Simulation summary

Calculations on a Ga atom (neighbours O at 1.81, 1.84 and 1.87 Å; H at 1.62 Å; nearest metal Zn at 3.13 Å; 1.6 Å from the defect) at an O vacancy holding one H (charge +1; as H on metal; the missing O was bonded to 1 In, 1 Ga and 1 Zn; nearest metals Ga at 1.6 Å, Zn at 2.1 Å, In at 2.5 Å, Zn at 3.0 Å and In at 3.6 Å) in a-InGaZnO₄ at a low density of 5.24 g/cm³ with LAK ΔSCF on r²SCAN geometries (remark: not checked against measurements; a learned potential made the glass; without the cell's charged background, about 0.2 eV higher per unit of positive charge) yield a Ga 2p core-level binding energy shift relative to the Ga average in the defect-free film of 0.35 eV.